We ran MACE-MPA-0 (machine-learned potential) on LaGaN$_2$ (space group P3$_1$21, No. 152) and found that its elastic constant C44 is 47.58 GPa, its Poisson's ratio (Hill average) is 0.315, its longitudinal speed of sound in a polycrystal is 5.268 km/s, its transverse speed of sound in a polycrystal is 2.736 km/s and its elastic Debye temperature is 365.9 K.
When Fe$_4$MnPd$_3$ (space group P4/mmm, No. 123) is calculated with PET-OMat-S (machine-learned potential), the elastic constant C44 is 135.5 GPa, the Poisson's ratio (Hill average) is 0.244, the longitudinal speed of sound in a polycrystal is 5.693 km/s, the transverse speed of sound in a polycrystal is 3.314 km/s and the elastic Debye temperature is 468.6 K.
When AuInTe2 (space group I-42d) is calculated with GGA-PBEsol, the elastic constant C44 is 22.61 GPa, the Poisson's ratio (Hill average) is 0.357, the longitudinal speed of sound in a polycrystal is 3.150 km/s, the transverse speed of sound in a polycrystal is 1.486 km/s and the elastic Debye temperature is 155.8 K.
We ran MACE-MPA-0 (machine-learned potential) on BaLuMn$_2$O$_6$ (space group P4/mmm, No. 123) and found that its elastic constant C44 is 81.18 GPa, its Poisson's ratio (Hill average) is 0.274, its longitudinal speed of sound in a polycrystal is 6.173 km/s, its transverse speed of sound in a polycrystal is 3.444 km/s and its elastic Debye temperature is 501.5 K.
When Fe$_2$Co$_2$In (space group R$\bar{3}$m, No. 166) is calculated with PET-OMat-S (machine-learned potential), the elastic constant C44 is 55.07 GPa, the Poisson's ratio (Hill average) is 0.322, the longitudinal speed of sound in a polycrystal is 5.134 km/s, the transverse speed of sound in a polycrystal is 2.629 km/s and the elastic Debye temperature is 371.7 K.
When Ni$_2$FeTaO$_6$ (space group R3, No. 146) is calculated with PET-OMat-S (machine-learned potential), the elastic constant C44 is 78.27 GPa, the Poisson's ratio (Hill average) is 0.306, the longitudinal speed of sound in a polycrystal is 6.425 km/s, the transverse speed of sound in a polycrystal is 3.396 km/s and the elastic Debye temperature is 511.8 K.
When Mg$_2$AlBiO$_6$ (space group R3, No. 146) is calculated with MACE-MPA-0 (machine-learned potential), the elastic constant C44 is 81.52 GPa, the Poisson's ratio (Hill average) is 0.279, the longitudinal speed of sound in a polycrystal is 6.945 km/s, the transverse speed of sound in a polycrystal is 3.845 km/s and the elastic Debye temperature is 572.1 K.
We ran MEAM (force field) on Mn2Ni3 (space group R-3m) and found that its elastic constant C44 is 48.11 GPa, its Poisson's ratio (Hill average) is 0.331, its longitudinal speed of sound in a polycrystal is 5.440 km/s, its transverse speed of sound in a polycrystal is 2.736 km/s and its elastic Debye temperature is 404.2 K.
When K2PdNiH6 (space group P-3m1) is calculated with HSE, the elastic constant C44 is 5.32 GPa and the Poisson's ratio (Hill average) is 0.286.
When ScPtCo$_2$ (space group P4/mmm, No. 123) is calculated with SevenNet-0 (machine-learned potential) (remark: doubtful: it relaxed to a cell whose proportions differ from the given one's by over 8%), the elastic constant C44 is 47.86 GPa and the Poisson's ratio (Hill average) is 0.399.
When Cu$_2$GaTiS$_4$ (space group I$\bar{4}$, No. 82) is calculated with MACE-MPA-0 (machine-learned potential), the elastic constant C44 is 29.16 GPa, the Poisson's ratio (Hill average) is 0.358, the longitudinal speed of sound in a polycrystal is 5.050 km/s, the transverse speed of sound in a polycrystal is 2.373 km/s and the elastic Debye temperature is 296.3 K.
When Cu10AlSn (space group P-62m) is calculated with MACE-MPA-0 (machine-learned potential), the elastic constant C44 is 40.03 GPa, the Poisson's ratio (Hill average) is 0.349, the longitudinal speed of sound in a polycrystal is 4.662 km/s, the transverse speed of sound in a polycrystal is 2.246 km/s and the elastic Debye temperature is 320.2 K.
When SrPdBi$_2$O$_6$ (space group R3, No. 146) is calculated with vdW-DF2 (remark: doubtful: the cell is unstable against strain in DFT), the elastic constant C44 is 36.71 GPa, the Poisson's ratio (Hill average) is 0.410, the longitudinal speed of sound in a polycrystal is 3.968 km/s, the transverse speed of sound in a polycrystal is 1.547 km/s and the elastic Debye temperature is 205.7 K.
When CdSe (space group P63/mmc) (started as C2/m) is calculated with rev-vdW-DF2, the elastic constant C44 is 14.79 GPa, the energy relative to the NiAs type structure is -12.12 meV/atom and the Poisson's ratio (Hill average) is 0.386. In experiments on CdSe (P63mc), the Poisson's ratio is 0.37.
When GaB$_4$P$_5$ (space group R3m, No. 160) is calculated with PET-OMat-S (machine-learned potential), the elastic constant C44 is 95.92 GPa, the Poisson's ratio (Hill average) is 0.179, the Vickers hardness (empirical estimate) is 15.56 GPa, the longitudinal speed of sound in a polycrystal is 8.869 km/s, the transverse speed of sound in a polycrystal is 5.543 km/s and the elastic Debye temperature is 768.1 K.
We ran MACE-MPA-0 (machine-learned potential) on V$_2$MoTiN$_4$ (space group P$\bar{6}$m2, No. 187) (in the V$_2$MoCrN$_4$ lattice) and found that its elastic constant C44 is 175.4 GPa, its Poisson's ratio (Hill average) is 0.312, its longitudinal speed of sound in a polycrystal is 9.837 km/s, its transverse speed of sound in a polycrystal is 5.139 km/s and its elastic Debye temperature is 820.9 K.
When TiNbV2N4 (space group P4/mmm) is calculated with PET-OMat-S (machine-learned potential), the elastic constant C44 is 98.83 GPa, the Poisson's ratio (Hill average) is 0.285, the longitudinal speed of sound in a polycrystal is 8.512 km/s, the transverse speed of sound in a polycrystal is 4.668 km/s and the elastic Debye temperature is 727.0 K.
We ran GGA-PBEsol on PdAgZnIn (space group F$\bar{4}$3m, No. 216) and found that its elastic constant C44 is 49.14 GPa and its Poisson's ratio (Hill average) is 0.422.
When InSc$_2$Al$_4$N$_7$ (space group R3m, No. 160) is calculated with PET-MAD-S 1.6 (machine-learned potential), the elastic constant C44 is 46.28 GPa, the Poisson's ratio (Hill average) is 0.315, the longitudinal speed of sound in a polycrystal is 8.239 km/s, the transverse speed of sound in a polycrystal is 4.286 km/s and the elastic Debye temperature is 619.5 K.
We ran GGA-PBEsol on Lu$_2$Pd$_3$ZnSi$_4$ (space group P$\bar{4}$m2, No. 115) and found that its elastic constant C44 is 53.84 GPa, its Poisson's ratio (Hill average) is 0.345, its longitudinal speed of sound in a polycrystal is 4.829 km/s, its transverse speed of sound in a polycrystal is 2.346 km/s and its elastic Debye temperature is 309.7 K.
We ran MACE-MPA-0 (machine-learned potential) on MoRh$_3$Al$_2$ (space group P4/mmm, No. 123) and found that its elastic constant C44 is 134.8 GPa, its Poisson's ratio (Hill average) is 0.277, its longitudinal speed of sound in a polycrystal is 6.525 km/s, its transverse speed of sound in a polycrystal is 3.625 km/s and its elastic Debye temperature is 500.0 K.
When BaMgNH (space group P6$_3$mc, No. 186) is calculated with PET-MAD-S 1.6 (machine-learned potential), the elastic constant C44 is 41.71 GPa, the Poisson's ratio (Hill average) is 0.221, the longitudinal speed of sound in a polycrystal is 4.858 km/s, the transverse speed of sound in a polycrystal is 2.909 km/s and the elastic Debye temperature is 367.8 K.
When V5WFe4 (space group P4/mmm) is calculated with rVV10, the elastic constant C44 is 65.35 GPa, the largest spin moment on one atom is 1.050 μB, the magnetocrystalline anisotropy (positive for an easy axis) is -0.002 meV/atom, the magnetocrystalline anisotropy per volume (positive for an easy axis) is -0.028 MJ/m³, the orbital moment of the most magnetic element is 0.023 μB and the Poisson's ratio (Hill average) is 0.350.
When antimony selenobromide (space group P6$_3$mc, No. 186) is calculated with MACE-MPA-0+D3(BJ) (machine-learned potential), the elastic constant C44 is 8.64 GPa and the Poisson's ratio (Hill average) is 0.290.